Calculated properties

compound  functional  remark  d(ad–S), shortest, most stable site [Å]  adatom height at the lowest-energy site, relative to the outermost atom of the clean surface [Å]  Bader charge in the most favourable adsorption site [e]  Hirshfeld spin moment (absolute value) of the adsorbed atom at its global-minimum adsorption site [μ_B]
a single In adatom on monolayer MoS2  r2SCAN+rVV10  may depend on the cell and k-mesh  2.86  2.18  0.72  0.02